crystal  system  functional  remark  result
gas-phase redistribution reaction Al(C<sub>2</sub>H<sub>5</sub>)<sub>2</sub>(CH<sub>3</sub>) + Al(CH<sub>3</sub>)<sub>3</sub> → 2 Al(C<sub>2</sub>H<sub>5</sub>)(CH<sub>3</sub>)<sub>2</sub>  -  PBE0-D3(BJ)//ωB97X-D3(BJ)  not checked against measurements  ΔH<sub>r</sub>(T = 298 K) -0.3 kJ/mol
the gas-phase abstraction Pt(CH3)2(CO)2 + CH3 → Pt(CH2)(CH3)(CO)2 + CH4  -  transition-state theory with Eckart tunneling on PW6B95-D3(BJ)//ωB97X-D3(BJ)  not checked against measurements  log10 k at 100 °C (high-pressure limit, k in cm³ molecule⁻¹ s⁻¹) -17.4; log10 k at 200 °C (high-pressure limit, k in cm³ molecule⁻¹ s⁻¹) -16.7; log10 k at 300 °C (high-pressure limit, k in cm³ molecule⁻¹ s⁻¹) -16.1; log10 k at 400 °C (high-pressure limit, k in cm³ molecule⁻¹ s⁻¹) -15.6
α-Ga2O3 (R-3c) with Cl on 2.08% of the O sites (1.3×10²¹ cm⁻³)  periodic array of neutral dopants, at the undoped r2SCAN lattice, no spin-orbit coupling  r²SCAN  not checked against measurements  E<sub>F</sub> − E<sub>CBM</sub> 1.272 eV
α-cristobalite SiO2(101) with 4.9 Si-H per nm²  recoil ejection of Si from the surface, kick along the outward normal to the Si atom, which has 4 Si-O bonds to the surface and lies 2.36 Å below the highest atom, 1.63 nm² cell at 0 K  r2SCAN molecular dynamics  not checked against measurements; it passes close to another atom; from the kinematics of one elastic head-on hit from behind, so not a sputtering threshold  lowest helium ion kinetic energy that can impart the threshold recoil 67.8 eV; lowest neon ion kinetic energy that can impart the threshold recoil 30.4 eV; lowest argon ion kinetic energy that can impart the threshold recoil 30.5 eV; lowest krypton ion kinetic energy that can impart the threshold recoil 39.4 eV; lowest xenon ion kinetic energy that can impart the threshold recoil 51.0 eV; electron energy at which the maximum energy transfer T<sub>max</sub> equals the threshold recoil energy 294 keV
amorphous In-Ga-Zn oxide (In:Ga:Zn = 1:1:2)  O atom (bonded to 2 In and 1 Ga; 3.79 Å from the defect) at an O vacancy holding two H (charge +2; as one H on metal and a hydroxyl; the missing O was bonded to 1 Ga and 2 Zn; nearest metals Ga at 1.9 Å, Zn at 2.0 Å, Zn at 2.5 Å, Ga at 3.3 Å and Zn at 3.4 Å)  HSE06 on r2SCAN geometries  such values missed their lab check; a learned potential made the glass  nuclear quadrupole coupling constant C_Q of ¹⁷O 5.48 MHz
hydroxylated wz-ZnO(0001) (5.6 μ-OH nm⁻²)  Si atom (in H8NSi3; bonded to 4 H and N) of reacted trisilylamine (split into H8NSi3 (on O and Zn) and H (on Zn)), coverage 0.92 per nm²  r2SCAN ΔSCF on r2SCAN+rVV10 geometries  not checked against measurements; the slab has an unscreened polarization field; other products may be lower  ΔBE(Si 2p3/2) vs. Si bonded to 3 H and N in SiH<sub>3</sub>(NSi<sub>2</sub>H<sub>6</sub>)(g) -3.11 eV; initial-state contribution to the Si 2p3/2 core-level shift relative to Si bonded to 3 H and N in gaseous SiH<sub>3</sub>(NSi<sub>2</sub>H<sub>6</sub>) -1.27 eV; relaxation part of the Si 2p3/2 core-level binding-energy shift relative to Si with 3 H and N neighbors in isolated gas-phase SiH<sub>3</sub>(NSi<sub>2</sub>H<sub>6</sub>) -1.84 eV
SiO<sub>2</sub> on strained Si<sub>0.5</sub>Ge<sub>0.5</sub>(001), lattice-matched in-plane to Si  Si dangling bond (backed by two Si and one Ge, a centre of the Pb family) near the interface, 0.9 Å into the Si0.5Ge0.5 from interface 1, total charge 0, reaction: Si• + HCl → Si-Cl + H  HSE06 + transition-state theory with a kT/h prefactor  one path at one site in one model; a route with other bond changes is lower; the released atom ends up bonded, not free; not checked against measurements  lg(k<sub>f</sub>/s⁻¹), ZPE-corrected, at 125 °C 5.8; lg(k<sub>f</sub>/s⁻¹), ZPE-corrected, at 400 °C 9.0
amorphous Ga-Zn oxide (Ga:Zn = 1:2)  Zn atom (bonded to 4 O; 3.91 Å from the defect) at an O vacancy (charge 0; the missing O was bonded to 1 Ga and 3 Zn; nearest metals Zn at 1.4 Å, Ga at 1.7 Å, Zn at 1.9 Å, Zn at 2.4 Å and Zn at 3.4 Å)  LAK on r2SCAN geometries  such values missed their lab check; a learned potential made the glass  electric quadrupole interaction constant C_Q(⁶⁷Zn) 23.5 MHz